Calculated properties

| compound | system | method | remark | ¹⁷O quadrupolar coupling constant C_Q [MHz] | asymmetry parameter of the nuclear quadrupole interaction |
|---|---|---|---|---|---|
| low-density a-InGaZnO4 (ρ = 4.75 g/cm³) | O atom (bonded to 3 In; 3.36 Å from the defect) at an O vacancy holding two H (charge +2; as one H on metal and a hydroxyl; the missing O was bonded to 1 In and 3 Zn; nearest metals Zn at 1.9 Å, In at 1.9 Å, Zn at 2.0 Å, Zn at 3.1 Å and Zn at 3.2 Å) | DFT-r2SCAN | such values missed their lab check; a learned potential made the glass | 5.62 | 0.37 |